We ran r2SCAN on LaCoIrSn₂ [P4/nmm] and found that its magnitude of the spin contribution to the cobalt magnetic moment in the presence of SOC is 1.26 Bohr magnetons. We ran r2SCAN on MnPt₆Ga [P4/mmm] and found that its magnitude of the spin contribution to the manganese magnetic moment in the presence of SOC is 4.07 Bohr magnetons and its net μ_spin (SOC) is 4.54 μB per formula unit. When UPtGa [P6̄2m] is calculated with r2SCAN, the magnitude of the spin contribution to the uranium magnetic moment in the presence of SOC is 2.01 Bohr magnetons. We ran r2SCAN on V2SnC [R-3m] and found that its magnitude of the spin contribution to the vanadium magnetic moment in the presence of SOC is 0.78 Bohr magnetons. When HfCoZn₂ [Pmmn] is calculated with r2SCAN, the magnitude of the spin contribution to the cobalt magnetic moment in the presence of SOC is 1.19 Bohr magnetons. We ran r2SCAN on CoPtAl₂ [P4/mmm] and found that its magnitude of the spin contribution to the cobalt magnetic moment in the presence of SOC is 1.02 Bohr magnetons and its net μ_spin (SOC) is 0.89 μB per formula unit. We ran r2SCAN+U on FeHfSbO₆ [P4₂nm] and found that its magnitude of the spin contribution to the iron magnetic moment in the presence of SOC is 4.06 Bohr magnetons. We ran r2SCAN on Na₂Ni₂NpSe₄ [P1̄] and found that its magnitude of the spin contribution to the nickel magnetic moment in the presence of SOC is 0.88 Bohr magnetons and its magnitude of the spin contribution to the neptunium magnetic moment in the presence of SOC is 3.01 Bohr magnetons.